Simulation summary

With hybrid DFT (HSE06), we obtain for S incorporated on the O sublattice in monoclinic ZrO2 [P21/c, #14] (charge -1, spin 1/2, on the O site with 3 Zr at a mean 2.09 Å, about C1 symmetry, nucleus: Zr with 6 O at 2.15 to 2.29 Å and 1 S at 2.42 Å, with the most spin) (remark: hardly checked against measurements for such a metal; much of the isotropic part may be the PAW potential's error; the isotropic part is numerically unsure by about 3 MHz; the orbital term is left out, and may be large; the isotropic part lacks core polarization) a smallest-magnitude principal value of the ⁹¹Zr hyperfine tensor of 39.0 MHz, a ⁹¹Zr hyperfine interaction tensor eigenvalue of second-largest magnitude of 57.6 MHz and an A(⁹¹Zr) principal value (largest in magnitude) of 77.4 MHz.
Calculations on an F atom (bonded to 2 Al of the surface; F-surface Al 1.90 to 1.91 Å) of reacted F2 (split into 2 × F (on Al)) on F-terminated amorphous Al2O3 (7.2 F nm⁻²) (adsorbed at a surface density of 0.90 × 10¹⁴ per cm²) with r2SCAN+rVV10 (remark: one small patch, and a learned potential made the glass; the surface is metastable, as it has a lower form; other products may be lower) yield a height above the topmost non-hydrogen atom of the adsorbate-free surface of -1.5 Å.
Calculations on an O atom (bonded to 3 Ga; 3.19 Å from the defect) at an O vacancy (charge +2; the missing O was bonded to 1 In and 2 Ga; nearest metals Ga at 2.5 Å, In at 2.7 Å, In at 3.4 Å, Ga at 3.6 Å and Ga at 3.7 Å) in amorphous In-Ga oxide (In:Ga = 1:5) with LAK on r2SCAN geometries (remark: such values missed their lab check; a learned potential made the glass; includes a lasting rearrangement of the glass) yield a ¹⁷O QCC (C_Q) of 4.97 MHz.
With hybrid DFT (HSE06), we obtain for an interstitial Pt atom in cubic Zn7MgSe8 [F-43m, #216] (ordered phase of the alloy) (remark: a lower state may be missing; spin-orbit coupling matters here, and is left out; less sure for a partly filled d or f shell; a charge may not be stable; the host's gap may be too narrow; this method missed its lab check) a (2+/1+) double donor level above the valence band of 0.17 eV and a (2+/1+) double donor level below the conduction band of 2.33 eV.